Computed values

Formula, Symmetry, System, Theory, Remark, Average electron effective mass [m₀]
NaLi3H4, Pmmm, "+1.5% biaxial strain in the (100) plane, other dimensions held", PBE, -, 0.38
vacancy-ordered double perovskite Cs2TeCl6, -, -2% biaxial strain in the (001) plane, r²SCAN, -, 0.65
Cs2FCl, #127, -, PBEsol, -, 0.40
Na3Li2F5, #166, -, WC, -, 0.67
rock-salt KF, -, at 5 GPa, r²SCAN, -, 0.53
MgGeO3, #8, on the lattice of MgSiO3, PBE, doubtful: the gap is so narrow that the bands may be inverted, 0.28
Si2GeO6, #5, -, revPBE+D3(BJ), -, 0.56
ScAlN2, #166, -, r²SCAN+rVV10, -, 0.38
Ba2ZrSnO6, #225, -, rev-vdW-DF2, -, 0.45
Al6P2As3Sb, #8, -0.8% uniaxial strain along [001], PBE, -, 0.18
CuPt-ordered Ga2PAs, R3m, on the lattice of Al2PAs, PBEsol, -, 0.06
Hf2ZrSnS8, #111, at 5 GPa, GLLB-SC, -, 0.40